Calculated properties

clean Ti(0001) surface, surface Ti atom (bonded to H and 9 Ti, and to O of the adsorbate; 0.1 Å above the adsorbate-free surface's top heavy atom) beside the adsorbed product of the step H2O → OH* + H* (H2O dissociates at a bond to H), coverage 0.84 per nm² by r2SCAN ΔSCF on r2SCAN+rVV10 geometries (remark: its lab check passed, but had no case like this; the product may have lower forms) → Ti 2p3/2 binding energy (referenced to the Fermi level, calibrated to one measured line) 453.89 eV, Ti 2p3/2 CLS relative to the substrate component 0.16 eV, Ti 2p3/2 CLS in the initial-state approximation, relative to the substrate peak 0.31 eV, core-hole screening contribution to the Ti 2p3/2 BE shift relative to the substrate signal -0.15 eV
bare W(110), reaction W(CO)6 → W(CO)5* + CO* (dissociative adsorption), 1.13 nm² cell by RPBE//r2SCAN+rVV10 (remark: r2SCAN+rVV10 missed its lab check on barriers; a barrierless path may exist; a higher saddle may lie on the way; a lower path may exist; the saddle covers only a later part of the step; the saddle covers only part of the step) → ΔE‡_rev 0.62 eV
rock-salt MgO, Co-for-Mg substitution, net spin 0 μB at charge +1 and 1 μB at charge 0, in a metastable form at charge 0 by r2SCAN + one-dimensional multiphonon theory with HSE06 coupling (remark: the spin is unsure; a lower electronic state was found; a real capture probably passes through an excited state; from an extrapolated curve; other routes probably dominate; such values missed their lab check badly, and real capture can be far faster) → σ<sub>n</sub> (direct multiphonon, 300 K, q = +1) 1.8e-21 cm²
oxidative addition reaction IrH(PF<sub>3</sub>)<sub>3</sub> + HCl → IrH<sub>2</sub>Cl(PF<sub>3</sub>)<sub>3</sub> in the gas phase by r2SCAN-D4//ωB97X-D3(BJ) (remark: the same calculation in ωB97M-V missed its lab check on activation energies) → singlet TS enthalpy relative to isolated reactants (T = 298 K) -15.3 kJ/mol
clean Rh(111) surface, surface Rh atom (bonded to 9 Rh, and to Si of the adsorbate; 0.1 Å above the adsorbate-free surface's top heavy atom) beside the adsorbed product of the step SiCl4 → SiCl3* + Cl*, coverage 1.01 per nm² by PBEsol ΔSCF on r2SCAN+rVV10 geometries (remark: its lab check passed, but had no case like this; the product may have lower forms) → Rh 3d5/2 binding energy (referenced to the Fermi level, calibrated to one measured line) 307.11 eV, Rh 3d5/2 CLS relative to the substrate component -0.10 eV
5-atom Nb cluster on the Ir(111) surface, lowest form found, unreacted with the surface by DFT (PBEsol) (remark: the same calculation in r2SCAN+rVV10 missed its lab check; the program warned about an electronic state) → mean adsorption energy per atom relative to free atoms (positive = exothermic) 7.52 eV
GeTe (space group R3m), polar rhombohedral structure, in biaxial tension in (0001), equal strains in the plane, free along its normal by r2SCAN meta-GGA (remark: not checked against measurements; in r2SCAN an instability sets in before the peak) → biaxial σ<sub>ideal</sub> (true stress, first peak) 8.21 GPa, engineering strain at the ideal biaxial strength 14 %, ideal-strength-to-biaxial-modulus ratio 0.090
reaction Al(acac)(CH3)2* → Al(acac)(CH3)* + CH3* on Al/Cu-terminated θ-CuAl2(101), acac: acetylacetonate by harmonic transition-state theory on r2SCAN+rVV10//rev-vdW-DF2 (remark: the same calculation in rev-vdW-DF2 missed its lab check on barriers) → log10 k<sub>f</sub>(200 °C) in s⁻¹ 6.2, log10 k<sub>f</sub>(300 °C) in s⁻¹ 7.3, log10 k<sub>f</sub>(400 °C) in s⁻¹ 8.0, log10 k<sub>b</sub> (s⁻¹ per site, unit coverages) at 300 °C 1.4, log10 of the reaction probability per gas-surface collision at 300 °C -1.5
Cu (space group Fm-3m), Mo-Ti pair (Mo on Cu's site and Ti on Cu's site), 108-site supercell by RPBE on rescaled r2SCAN geometries (remark: not checked against measurements; the interaction reaches far, so further shells and periodic images may matter; only an order of magnitude, with no vibrational entropy) → base-10 logarithm of the mass-action constant for pair formation at 100 °C (dilute solution, concentrations per host atom) 8.1, base-10 logarithm of the mass-action constant for pair formation at 400 °C (dilute solution, concentrations per host atom) 5.0
Si0.5Ge0.5(100)-(2×1), with one H on each dimer atom, then modified (added O: 0.8 per nm²), recoil ejection of SiO from the surface, kick along the outward normal to the group SiO as a whole with ligands that it shared with its neighbours, which has 3 Si-Ge and 1 O-Si bonds to the surface and whose Si lies 2.83 Å below the highest atom, 1.22 nm² cell at 0 K by r2SCAN molecular dynamics (remark: not checked against measurements; it probably has to squeeze past another atom; the threshold for a recoil of one of its atoms alone could be quite different) → recoil ejection threshold 10.2 eV, E<sub>th</sub>(recoil)/E<sub>removal</sub>(frozen atoms) 1.38
NbSi2 (space group P6222), dissolved Pt, rich limits set by the pure elements or spontaneous vacancies, ignoring other compounds by RPBE on r2SCAN geometries (remark: the same calculation in r2SCAN missed its lab check) → Nb-rich equilibrium activation enthalpy of diffusion via V_Si, with its most stable site as the zero of energy 2.03 eV, activation energy for Si-vacancy-mediated diffusion at equilibrium under Si-rich conditions, referenced to the most stable site 3.46 eV
gas-phase dissociative ionization e⁻ + SiEt(OMe)3 → SiEt(OMe)2⁺ + OCH3 + 2 e⁻ by CCSD(T)//ωB97X-D3(BJ) (remark: not checked against measurements) → thermochemical reaction threshold ΔE(0 K) 11.18 eV
perovskite PbTiO3 with 4 Zr for Ti in 8 formula units, one quasi-random cell, stress-free, space group Cc, pseudocubic axes a ≤ b ≤ c by DFT-LDA (remark: the same calculation in r2SCAN+rVV10 missed its lab check; the cell is polar, so this may be a frozen ferroelectric's response) → frequency of the soft mode polarized along a 36 1/cm, soft-mode wavenumber along b 80 1/cm, soft-mode frequency along the c axis 80 1/cm, proportion of the ionic dielectric response along a arising from the soft phonon 0.13, soft-mode dielectric strength normalised to the sum over all polar phonons (E ∥ b) 0.21, soft-mode share of the c-axis lattice permittivity 0.21
free-standing (110) slab of tetragonal (P42/nmc) Hf<sub>0.5</sub>Zr<sub>0.5</sub>O<sub>2</sub> with 2 cation layers, indexed on a 3.6 × 3.6 × 5.2 Å cell, Hf and Zr in alternate planes, in-plane lattice relaxed, with areas as cut, bare by r2SCAN+rVV10 (remark: not checked against measurements; the film left that phase as it relaxed, and what it became depends on the search) → average Bader charge on the cations of cation plane 1, counting inwards from the surface (mean of the two sides) 2.60 e
OH-terminated amorphous Al<sub>2</sub>O<sub>3</sub> (7.2 OH nm⁻²), surface Al atom (bonded to 4 O, and to N of the adsorbate; 1.8 Å below the adsorbate-free surface's top heavy atom) beside intact adsorbed Hf(NEtMe)4, coverage 0.45 per nm² by r2SCAN on r2SCAN+rVV10 geometries (remark: one small patch, and a learned potential made the glass; the surface is metastable, as it has a lower form; at best metastable, as a reacted form is lower) → ground-state Bader charge of Al 2.50 e, final-state partial charge on Al from Bader analysis, including the charge of the core hole 2.90 e
amorphous gallium zinc oxide with an atomic Ga:Zn ratio of 2:1, O atom (bonded to 2 Ga and 1 Zn at 1.83 to 1.96 Å) (the higher in coupling of 2 such), defect-free, quenched sample 8 by r2SCAN with semicore states (remark: such values missed their lab check; a learned potential made the glass) → nuclear quadrupole coupling constant C_Q of ¹⁷O 5.54 MHz
4H-SiC, Si vacancy adjacent to a Cl-for-C substitution, in its lowest form at each charge by r2SCAN meta-GGA (remark: not checked against measurements) → (0/−1) charge transition level above the VBM 1.60 eV, shift per unit pressure of the (0/-1) defect level measured from the valence band edge, E<sub>T</sub> − E<sub>V</sub> 1 meV/GPa, pressure coefficient of E<sub>C</sub> − ε(0/-1) 2 meV/GPa
HfO<sub>2</sub> on (001)-oriented Si, Si dangling bond (backed by two Si and one O) with added OH (charge 0; 0.4 Å into the amorphous HfO2 from the interface; nearest its centre are O at 0.5 Å, H at 1.0 Å and Si at 1.3 Å) in a stack by PBEsol on HSE06 geometries (remark: atoms' shifts narrowly missed their lab check; one small model of the interface) → change in initial-state Si 2p binding energy caused by the defect at one atom 1.3 Å from its centre 0.28 eV, change in initial-state O 1s binding energy caused by the defect at one atom 2.4 Å from its centre -0.04 eV, change in initial-state O 1s binding energy caused by the defect at one atom 2.7 Å from its centre 0.19 eV, change in initial-state Si 2p binding energy caused by the defect at one atom 2.8 Å from its centre -0.14 eV, change in initial-state O 1s binding energy caused by the defect at one atom 2.9 Å from its centre 0.05 eV, change in initial-state Si 2p binding energy caused by the defect at one atom 3.2 Å from its centre -0.02 eV
the aqueous equilibrium [Mn(H2O)6]³⁺ + C5H7O2⁻ ⇌ [Mn(C5H7O2)(H2O)4]²⁺ + 2 H2O, ligand, in any protonation state: acetylacetonate by LC-ωPBE-D3(BJ)/SMD//B3LYP-D4 with no outer waters (remark: the same calculation in ωB97M-V/SMD missed its lab check; the method's mean absolute error on like measurements is 10.4 log units) → log10 of the association constant at 25 °C 34.0
interstitial Si inside the layer in free-standing monolayer WSi2N4 by HSE06 hybrid DFT (remark: the same atoms are lower as another defect; such sites, shapes and spins missed their lab check) → total magnetic moment (spin only) in charge state +2 0.0 μ_B, total magnetic moment (spin only) in charge state +1 1 μ_B, total magnetic moment (spin only) in charge state 0 2 μ_B, total magnetic moment (spin only) in charge state -1 1 μ_B
CHCHCHCHCCHCH* → CHCHCCHCCHCH* + H* on Al/Cu-terminated η2-CuAl(001) (axes b < c < a) by harmonic transition-state theory on r2SCAN+rVV10//rev-vdW-DF2 (remark: the same calculation in rev-vdW-DF2 missed its lab check on barriers) → log10 k<sub>f</sub>(200 °C) in s⁻¹ 2.9, log10 k<sub>f</sub>(300 °C) in s⁻¹ 4.8, log10 k<sub>f</sub>(400 °C) in s⁻¹ 6.1, log10 k<sub>b</sub> (s⁻¹ per site, unit coverages) at 300 °C 3.3
intermediate of the aqueous Ge(OH)F<sub>2</sub>-SiH<sub>3</sub> + OH⁻ reaction (Ge–Si cleavage, SiGe cluster model), 3 further explicit waters, etchant at 1 mol/L, associative path; at this point: adduct by B3LYP-D4/C-PCM → internuclear distance of the scissile Ge–Si bond to the leaving group 2.389 Å
interstitial O in non-crystalline Ga-Zn oxide of metal ratio Ga:Zn = 1:5, at a site where it rests at charge 0 as a peroxide ion, with O bonded to Zn at 2.02 Å, Zn at 2.03 Å, Zn at 2.10 Å, and O bonded to Zn at 1.96 Å, Zn at 2.16 Å by r2SCAN meta-GGA (remark: a learned potential made the glass; not checked against measurements, and a related check on crystals missed; a single hole may be bound too weakly; one site in one model; a lower form exists; includes a lasting rearrangement of the glass) → effective correlation energy U 0.18 eV
hydroxylated monoclinic HfO2(001), with 7.6 bridging OH per nm², band of the bend of OH bonded to two Hf (the 2nd highest in wavenumber of 5 such; one mode per cell) at the reacting site after the step O-H* + (O)2HfCl2* → (O)3HfCl* + HCl (earlier: HfCl4 binds at O-H and loses Cl as HCl, then the grafted group loses Cl as HCl to another O-H; one surface proton had also moved), 1.1 nm² cell by rev-vdW-DF2 (remark: not checked against measurements; the product may have lower forms) → surface-normal component of the infrared intensity per cell 0.3 km/mol
amorphous In-Ga-Zn oxide (In:Ga:Zn = 2:1:3), O atom (bonded to 1 In and 2 Ga; 3.08 Å from the defect) at an O vacancy (charge +2; the missing O was bonded to 1 In, 1 Ga and 2 Zn; nearest metals Zn at 2.2 Å, Ga at 2.3 Å, Zn at 2.4 Å, In at 2.6 Å and Zn at 3.4 Å) by LAK on r2SCAN geometries (remark: such values missed their lab check; a learned potential made the glass) → nuclear quadrupole coupling constant C_Q of ¹⁷O 4.94 MHz
regular Si-O bond near the interface of SiO<sub>2</sub>-covered polar GaN faces, 1.4 Å into the amorphous SiO2 from interface 2, the N face, (000-1), of GaN against SiO2, total charge 0, reaction: Si-O + H2 → Si-H + H-O by HSE06 hybrid DFT (remark: one path at one site in one model; the bonds that change differ from those named; may include a change elsewhere in the stack; not checked against measurements) → ΔE‡ (forward) 3.02 eV, energy of the transition state relative to the final state 1.44 eV, reaction energy ΔE<sub>r</sub> (E<sub>FS</sub> − E<sub>IS</sub>) 1.57 eV
the reaction SiH3CH3* → SiH2CH3* + H* on Si-terminated TaSi2(10-12) precovered with 7.9 CH3O per nm², 1.53 nm² cell by harmonic transition-state theory on RPBE//rev-vdW-DF2 (remark: the layer has a lower arrangement that the search missed; the surface itself rearranges; counts from the reactant's rearranged layer; the top may be too high, as its layer is in a higher form than the reactant's; the search may have missed a lower arrangement of the layer; may include a further rebuilding of the surface; the barrier may be far too high, as the top wasn't joined to the reactant; any barrier to entering the layer is left out; no saddle, as the path falls straight to the products) → log10 γ (reaction probability per gas-phase collision with the surface, no blocking by the layer, 300 °C) -19.7
amorphous HfO<sub>2</sub>/amorphous InGa<sub>3</sub>Zn<sub>2</sub>O<sub>8</sub> heterostructure, O atom (bonded to 1 O at 1.46 Å and 3 Hf at 2.11 to 2.28 Å; 3.6 Å from the defect's centre; 3.8 Å into the amorphous HfO2 from the interface) at an O vacancy with added 2 F (charge +2; 1.5 Å into the amorphous HfO2 from the interface) in a stack by HSE06 ΔSCF (remark: atoms' shifts narrowly missed their lab check; one small model of the interface; includes a wider rearrangement of the stack) → O 1s binding energy shift with respect to the same atom without the defect 3.34 eV
gas-phase reaction Ru(CO)4(N2) → Ru(CO)4 + N2 by PBE0-D3(BJ) (remark: this method missed its lab check) → reaction enthalpy for bond cleavage at 298 K 36.1 kJ/mol
amorphous indium zinc oxide with an atomic In:Zn ratio of 5:1, 11 O atoms (those within 4 Å of the defect) at an O vacancy (charge +2; the missing O was bonded to 3 In; nearest metals In at 2.3 Å, In at 2.5 Å, In at 3.2 Å, In at 3.6 Å and In at 3.7 Å) by r2SCAN meta-GGA (remark: not checked against measurements; a learned potential made the glass; includes a lasting rearrangement of the glass; without the cell's charged background, about 0.2 eV higher per unit of positive charge) → average initial-state O 1s BE shift vs. the same atoms in the defect-free cell -0.03 eV
beta-Ga<sub>2</sub>O<sub>3</sub>, Cl-for-O substitution adjacent to a C-for-O substitution, charge 0, spin 1/2, on the O site with 3 Ga at a mean 1.91 Å and the O site with 4 Ga at a mean 2.01 Å, about Cs symmetry, nucleus: O with 3 Ga at 1.83 to 1.96 Å, 2.85 Å from the atom with the most spin, mean of 2 alike by HSE06 hybrid DFT (remark: this charge is never the stable one) → atomic p spin population ρ<sub>p</sub> (PAW sphere) 0.019 electrons
amorphous phase of In-Ga-Zn-O with 1:3:2 cation stoichiometry, Ga atom (bonded to 4 O; to 5 O without the defect; 2.97 Å from the defect) at interstitial H (charge -1; as H on metal; nearest metals Zn at 1.7 Å, Zn at 1.7 Å, Ga at 2.6 Å, Ga at 3.0 Å and Zn at 3.6 Å) by r2SCAN meta-GGA (remark: such values missed their lab check; a learned potential made the glass; usually not the lowest form at this charge) → nuclear quadrupole coupling constant C_Q of ⁷¹Ga -20.1 MHz, η (EFG) 0.87